Simulation summary

compound & space group & case & method & result \\
\hline
tetragonal TiPt2Al intermetallic & P4/mmm & - & HISS+SOC & near-Fermi-level density of states (DOS, window half-width ≈ 0.2 eV) 0.376 states/eV per atom; ⟨v_F⟩ 4.962 10⁵ m/s \\
orthorhombic WMoRuNi intermetallic & Pmm2 & point defect Ti(Mo), 1 in 8 & r2SCAN+rVV10 & near-Fermi-level density of states (DOS, window half-width ≈ 0.4 eV) 0.901 states/eV per atom \\